Computed values

r2SCAN+rVV10 gives the GaN (0001) face bearing NH3 on one in four first-layer Ga atoms and NH2 on all the others, once it has adsorbed 1.9 HF/nm² (surface unit cell of 1.05 nm²) (remark: the polar slab has an unscreened field) a mean Bader charge (added H bonded to 1 N) of 0.36 e and a mean H-N bond length (added H bonded to 1 N) of 1.013 Å.
r2SCAN+rVV10 predicts that Zn/Hf co-substituted AlN in the layered hexagonal phase, kept flat, with cation-site fractions of 8.33% and 8.33%, respectively (wz (0001) in-plane lattice, ε_∥ = +3%, 1 SQS, Al40Zn4Hf4N48) (remark: not checked against measurements) has an energy relative to the wurtzite film of 169.4 meV per formula unit.
HSE06 hybrid DFT gives C on O's site next to Sn on Ga's site in beta-Ga2O3 [C2/m] (in its lowest form at each charge) (remark: not checked against measurements) a lowest principal value of the elastic dipole (positive if it expands the crystal) (charge +1, Fermi level at the valence band top) of -0.1 eV, a middle principal value of the elastic dipole (positive if it expands the crystal) (charge +1, Fermi level at the valence band top) of 16.6 eV and a highest principal value of the elastic dipole (positive if it expands the crystal) (charge +1, Fermi level at the valence band top) of 17.9 eV.
ωB97M-V//r2SCAN+rVV10 gives the reaction AsH2C(CH3)3(g) + Cl* → AsHC(CH3)3* + HCl(g) (exchange with a surface group; the molecule's H atom bonds to the surface group's Cl atom, and the rest of the molecule stays on the surface) at a surface Al atom on otherwise bare AlAs(110) (next to an H-covered As atom, in-plane cell area 1.36 nm²) (remark: not checked against measurements; no saddle was found) an activation barrier (from the adsorbed state) of 2.56 eV.
one-shot HSE06 on r2SCAN+rVV10 orbitals and geometries predicts that a free-standing (101) film of 6 cation layers cut from anatase (I41/amd) TiO2 (2×1 cell, bare, doped with 1 La for Ti and 1 F for O per 39 Å² cell, dopants in the second cation layer) (remark: not checked against measurements) has a solution energy (taking up hexagonal La2O3 and HF and giving off rutile TiO2 and H2O) of 0.707 eV per La.
r2SCAN+rVV10//rev-vdW-DF2 gives the reaction (Cp)* → cyclo[CCHCHCHCH]* + H* on Si-terminated NiSi2(111) precovered with 7.8 O per nm² (1.15 nm² surface supercell) (remark: the same calculation in rev-vdW-DF2 missed its lab check on clean surfaces' barriers; the surface itself rearranges; the layer rearranges into a lower form than its reference; the layer has a lower arrangement that the search missed; counts from the reactant's rearranged layer; the search may have missed a lower arrangement of the layer; may include a further rebuilding of the surface) an activation barrier from the adsorbed reactant of 1.74 eV.
PBEsol (partly with r2SCAN force constants) + T-matrix and Boltzmann transport gives a vacancy on O's site in ZnInGaO4 [R3m] (ordered crystal model, O site in a 1 Zn/3 In coordination shell, defect charge q = +2, N_def = 1×10^20 cm^-3, phonon-electron scattering omitted) (remark: the same calculation in r2SCAN missed its lab check on dopants that give free carriers; the defect's scattering is probably a little low; the real, disordered material conducts heat much less well; a lower structure may have been missed; this charge state may not be the stable one) a mean phonon-defect scattering rate (1.5 THz) of 3.5 ns⁻¹ and a mean phonon-defect scattering rate (2 THz) of 20 ns⁻¹.
ωB97M-V/C-PCM//B3LYP-D4 gives aqueous-phase Si–O bond scission by H3PO4 + H3O⁺ in the SiO2 model cluster Si(OSiH3)F2-OSiH3 (associative mechanism, 3 additional explicit waters, preformed etchant complex at 1 mol/L) (remark: this method missed its lab check; the change with temperature is unreliable) a log10 of the Eyring rate per bond in s⁻¹ (80 °C, 1 mol/L of preassociated etchant) of -2.7 and a log10 of the Eyring rate per bond in s⁻¹ (160 °C, 1 mol/L of preassociated etchant) of -1.9.
r2SCAN meta-GGA gives Cl on C's site at the Si core of the Frank partial of vacancy type in SiC [P63mc] (4H polytype, b = 1/4[0001], line direction ⟨11-20⟩, fault plane (0001), lowest-energy core found, one defect every 12.3 Å along the line) (remark: this method missed its lab check in Si) a binding energy to the dislocation (positive if they attract, Fermi level 0.57 eV above the valence band) of 1.81 eV and a binding energy to the dislocation (positive if they attract, Fermi level 1.74 eV above the valence band) of 3.71 eV.
HSE06 ΔSCF on r2SCAN geometries predicts that an O atom (neighbours Zn at 1.93 Å (which has 4 O), In at 2.05 Å (5 O), In at 2.13 Å (6 O); 3.23 Å from the defect) at an O vacancy (charge +2; the missing O was bonded to 3 Zn; nearest metals Zn at 2.1 Å, Zn at 2.2 Å, Zn at 2.8 Å, Zn at 2.8 Å and Zn at 3.2 Å) in a-InZnO (In:Zn = 1:2) (remark: not checked against measurements; a learned potential made the glass; without the cell's charged background, about 0.2 eV higher per unit of positive charge) has a core-level O 1s binding-energy shift (relative to its element's mean in the defect-free film) of -0.90 eV.
optB88-vdW//rev-vdW-DF2 predicts that Cu(hfac)(cod) adsorbed on Al-terminated θ-CuAl2(001) precovered with 1.6 hfac per nm² (1.83 nm² cell, cod: 1,5-cyclooctadiene, hfac: hexafluoroacetylacetonate) (remark: the same calculation in rev-vdW-DF2 missed its lab check on clean surfaces; the surface itself rearranges; the layer rearranges into a higher form than its reference, and a lower one may exist; an adsorbed state may be short-lived; it may split as it lands; a bond is so stretched that an adsorbate may be little more than its pieces; the clean surface was searched harder than the layer; it binds differently on the clean surface) has a change in adsorption energy from the clean surface (positive if weaker) of 0.39 eV.
r2SCAN+rVV10 predicts that layered hexagonal (held flat) Zn0.67Mg0.33O with Hf on 4.17% of the cation sites and compensating vacancies on 4.17% of the cation sites (stress-free, one quasi-random Zn28Mg16Hf2O48 cell) (remark: not checked against measurements) has an energy relative to the wurtzite phase of 11.5 meV per formula unit.
LC-ωPBE-D3(BJ)/SMD//B3LYP-D4 predicts that neutral aqueous hydrolysis of Ga(OH)2(H2O)–AsH2 (a cluster mimicking GaAs) at the Ga–As bond (no additional explicit H2O molecules, 1 mol/L etchant, hydrolytic route) (remark: this method missed its lab check; includes the metal's uptake of water; the metal may hold too few waters) has a Gibbs energy of the second transition state relative to the separated reactants (Ga-As breaks, 25 °C) of 28.5 kJ/mol.
GGA-PBEsol predicts that ZnS:Mg (50 cat%), layered hexagonal structure with the layers fixed flat (unstressed, disorder represented by a single Zn24Mg24S48 quasirandom cell) (remark: not checked against measurements) has an energy relative to the wurtzite phase of 180.2 meV per formula unit.
HSE06 hybrid DFT gives an aluminum-for-hafnium substitution adjacent to a nitrogen-for-oxygen substitution (AlHf–NO) in HfZrO4 [Pc] (polar orthorhombic phase, Hf and Zr in alternate (001) planes, charge +1, spin 1/2, on the O site with 2 Hf and 1 Zr at a mean 2.11 Å, about C1 symmetry, nucleus: O with 1 Al at 1.92 Å and 2 Zr at 2.05 to 2.14 Å, 2.66 Å from the atom with the most spin) a principal ¹⁷O hyperfine value (smallest in size) of -2.22 MHz, a principal ¹⁷O hyperfine value (middle in size) of -2.39 MHz, a principal ¹⁷O hyperfine value (largest in size) of -12.0 MHz and a core-polarization part of the isotropic ¹⁷O hyperfine coupling of 2.32 MHz.
HSE06 hybrid DFT gives hydrogen interstitial defect in amorphous In-Al-Zn oxide of metal composition In:Al:Zn = 3:1:2 (sample #2, 154 atoms) (remark: a learned potential made the glass; not checked against measurements; the RPA puts such levels lower in energy) a transition level below conduction band (+1/-1, between each charge's most stable site, counting only the hydride at -1) of -0.94 eV and a transition level below conduction band (+1/-1, between each charge's most stable site) of -0.52 eV.